| Formula | Space group | Method | Spectral position of the reflectivity minimum [nm] | Reflectivity at the dip [%] |
|---|---|---|---|---|
| orthorhombic Sr2CaN | Immm | r²SCAN+rVV10 | 600 | 18 |
| Y3PSe2 | Immm | r2SCAN | 540 | 9 |
| Cu6Zn5In | Cmmm | r2SCAN | 580 | 43 |
| Ta4Nb3Mo | P4/mmm | r2SCAN | 550 | 47 |
| Cu3S2 | Cm | r2SCAN | 680 | 6 |
| orthorhombic BaZnSi | Pmmm | r2SCAN | 520 | 34 |
| tetragonal Hf2MnIr | P4/mmm | r2SCAN | 640 | 48 |
| orthorhombic MgHfZnSn | Pmmm | r2SCAN | 720 | 50 |
| tetragonal SrYNiO4 | I4mm | r²SCAN+U | 550 | 9 |
| tetragonal Sc2ZrAgO | P4/mmm | r2SCAN | 580 | 49 |
| Y2PtAl8 | P4/mmm | r2SCAN | 660 | 54 |
| rhombohedral HfRh4Al3 | R-3m | r2SCAN | 420 | 38 |
| BaRhN | P42/mmc | r2SCAN | 520 | 27 |
| tetragonal Y2PdAu3Al4 | P-4m2 | r2SCAN | 510 | 42 |
| cubic Fe2CoGe | F-43m | r2SCAN | 450 | 48 |
| rhombohedral Au2SiBi | R-3m | r2SCAN | 520 | 75 |
| tetragonal Ir2HfAl | P4/mmm | r2SCAN | 630 | 41 |
| cubic MoMnRuAl | F-43m | r2SCAN | 520 | 52 |
| tetragonal Hf2Pd3Hg | P4mm | r2SCAN | 630 | 41 |
| tetragonal Mn4FeRh5 | P4/mmm | r2SCAN | 410 | 49 |
| orthorhombic BaCu2AlSe4 | I222 | r²SCAN+rVV10 | 710 | 12 |
| tetragonal YPd3 | I4/mmm | r2SCAN | 700 | 47 |
| monoclinic La6Te3SeS2 | C2/m | r²SCAN+rVV10 | 510 | 15 |
| Co2Ga5 | P63/mmc | r2SCAN | 470 | 45 |